Calculated properties

According to MACE-MPA-0 (machine-learned potential), MnFeGe2 [P4/mmm, tetragonal] ((100) biaxial strain, ε = -0.75%) has an E_strain of 0.674 meV atom⁻¹ and an average in-plane stress (tensile positive) of -1.221 GPa.
According to r2SCAN, Be2Zn3S5 [R3m, rhombohedral] (+2.4% [0001] uniaxial strain, lateral dimensions fixed) has an E_strain of 5.319 meV atom⁻¹ and a uniaxial stress (tension positive) of 4.119 GPa.
According to PBEsol, monoclinic BaBiO3 [C2/m, monoclinic] (+4.5% axial strain in the [001] direction) has an E_strain of 15.34 meV atom⁻¹ and a uniaxial stress (tension positive) of 6.861 GPa.
According to PET-OMAD-S (machine-learned potential), InB6N4As3 [Imm2, orthorhombic] ((010) biaxial strain, ε = -2.4%) has an E_strain of 15.38 meV atom⁻¹ and an average in-plane stress (tensile positive) of -10.53 GPa.